DFT results

| crystal | symmetry | method | result |
|---|---|---|---|
| Tl2CuNbTe4 | C2 | HSE06 | calculated direct gap Eg^dir 1.53 eV; calculated E_gap with SO coupling 0.77 eV |
| MgTlSb | Pnma | HSE06 | calculated direct gap Eg^dir 0.93 eV |